Simulation summary

Q: What does r2SCAN+rVV10 give for Pb3BaCl8 (I4/mmm, #139)?
A: The first-neighbor distance r(Pb–Cl) is 3.02 Å and the first-neighbor distance r(Ba–Cl) is 3.12 Å.

Q: What does r2SCAN give for Nb7LaO12 (P2_1/c, #14)?
A: The energy offset between the first and second valence bands is 0.12 eV.

Q: What does r2SCAN give for WHo2Ba3O9 (P-3m1, #164)?
A: The Ba 5p electron count per atom (filled states) is 5.9, the VBM-referenced center of mass of the occupied Ba 5p partial DOS is -11.10 eV, the Ho 5d electron count per atom (filled states) is 1.4, the VBM-referenced center of mass of the occupied Ho 5d partial DOS is -2.25 eV, the W 5d electron count per atom (filled states) is 3.1 and the VBM-referenced center of mass of the occupied W 5d partial DOS is -4.39 eV.

Task: estimate the r2SCAN result for SnIn3Mg (P2_1/c, #14).
Answer: mean atoms-in-molecules (AIM) charge on Mg 1.47 e, mean atoms-in-molecules (AIM) charge on In -0.23 e and mean atoms-in-molecules (AIM) charge on Sn -0.77 e

Q: What does r2SCAN shifted to the HSE06 gap with spin–orbit coupling give for Zn2CdMgTe4 (I-42m, #121)?
A: The refractive index perpendicular to the c axis at 589 nm is 2.92 and the RI at 589 nm (along c) is 2.90.

Task: estimate the r2SCAN+U result for CoNiCa2O6 (I4/m, #87).
Answer: main component V_zz of the EFG tensor at Ca -4.02 ×10²¹ V/m², asymmetry parameter of the electric field gradient at Ca 0.00, Ca quadrupolar coupling constant C_Q (absolute value) 3.96 MHz, highest NQR transition frequency for Ca 0.850 MHz, main component V_zz of the EFG tensor at Ni 1.74 ×10²¹ V/m² and asymmetry parameter of the electric field gradient at Ni 0.00

Task: estimate the r2SCAN+U result for Ni3CuO4 (Cmmm, #65).
Answer: C11 369 GPa, C12 121 GPa, C13 173 GPa, C22 245 GPa, C23 122 GPa and C33 372 GPa

Q: What does r2SCAN give for NbKRb2OF5 (I4mm, #107)?
A: The site-resolved magnetic moment (Nb) is 0.39 Bohr magnetons and the site-resolved magnetic moment (O) is -0.05 Bohr magnetons.

Q: What does r2SCAN give for Pt9YLa2 (R-3m, #166)?
A: The bulk resistivity times mean free path along the axis where the product is largest is 24.8 ×10⁻¹⁶ Ω m².

Q: What does r2SCAN give for InNi4La2P3 (P-4m2, #115)?
A: The In quadrupolar coupling constant C_Q (absolute value) is 350 MHz and the highest NQR transition frequency for In is 58.3 MHz.

Q: What does r2SCAN give for Co2YSb2 (I4/mmm, #139)?
A: The main component V_zz of the EFG tensor at Y is -1.67 ×10²¹ V/m², the asymmetry parameter of the electric field gradient at Y is 0.00, the main component V_zz of the EFG tensor at Co is -3.26 ×10²¹ V/m², the asymmetry parameter of the electric field gradient at Co is 0.00, the Co quadrupolar coupling constant C_Q (absolute value) is 33.2 MHz and the highest NQR transition frequency for Co is 7.10 MHz.

Q: What does r2SCAN give for RhZr (Cmcm, #63)?
A: The lightness in the CIE L*a*b* color space is 76, the CIELAB a* is 0.00, the yellowness (b*) is 7 and the C*_ab is 7.